First-principles data

RbNiVO4 in R-3, rhombohedral was studied in r2SCAN+U shifted to the HSE06 gap, where its real part of the refractive index at 589 nm with the electric field perpendicular to c equals 1.95 and its refractive index for 589 nm light polarised parallel to the c-axis equals 1.96.

ZrTiCS in P-3m1, trigonal was studied in DFT-r2SCAN, where its C_abs/V of a small sphere in water (400–700 nm) equals 20 μm²/μm³ and its C_abs/V of a small sphere in water (700–1350 nm) equals 6.3 μm²/μm³.

Within DFT-r2SCAN, Sr2GeO4 in Fddd is found to have an electron band mass of 0.42 m₀.

Within DFT-r2SCAN, Y2MgCu9 in R-3m, rhombohedral is found to have a resistivity × MFP, worst axis of 16.3 ×10⁻¹⁶ Ω m².

Within r2SCAN+rVV10, NaLi2SbCl8 in P-1, triclinic is found to have an electron effective mass for density of states calculations of 2.0 m₀, a conduction-band effective DOS at 300 K of 7e+19 cm⁻³, an energy separation to the next conduction band of 3.68 eV, a hole effective mass of 8.7 m₀, a m*_DOS,h of 11 m₀ and a N_V (300 K) of 8.6e+20 cm⁻³.

TmZn2 in Imma, orthorhombic was studied in DFT-r2SCAN, where its bulk modulus K equals 79 GPa.

Within DFT-HSE06, KMoH2Cl8 in P-1, triclinic is found to have a calculated bandgap energy of 1.6 eV.

NaLi2Tl3Br6 in C2/m, monoclinic was studied in r2SCAN+rVV10, where its hole effective mass at 20° from [10−1] equals 0.33 m₀, its hole effective mass along the b axis equals 1.3 m₀ and its hole effective mass at 22° from [101] equals 1.8 m₀.